Computed values

When an O vacancy with added F near the interface of orthorhombic Hf0.5Zr0.5O2(100) on amorphous SiO2 (0.7 Å into the orthorhombic Hf0.5Zr0.5O2 from interface 1) is calculated with HSE06 hybrid DFT (remark: one site in one model; not checked against measurements), the binding energy (positive if bound) relative to interstitial F 3.5 Å into the orthorhombic Hf0.5Zr0.5O2 (Fermi level at the VBM of orthorhombic Hf0.5Zr0.5O2) is -0.82 eV, the binding energy (positive if bound) relative to interstitial F 3.5 Å into the orthorhombic Hf0.5Zr0.5O2 (Fermi level at mid-gap of orthorhombic Hf0.5Zr0.5O2) is 2.87 eV and the binding energy (positive if bound) relative to interstitial F 3.5 Å into the orthorhombic Hf0.5Zr0.5O2 (Fermi level at the CBM of orthorhombic Hf0.5Zr0.5O2) is 1.29 eV.